Ba4SbTe2I (I4/mmm); mBEEF; formation enthalpy: -1.9 eV per atom
LiMn3C (Pm-3m, No. 221); DFT-PBEsol; magnetic moment: 1.2 Bohr magnetons per atom
MnNi5Fe2 (I4/mmm), -2% biaxial strain in the (001) plane; MEAM (force field); atomic volume: 11 Å³/atom
ordered Si0.5Ge0.5 (I-4, No. 82); MS2; atomic volume: 21 Å³/atom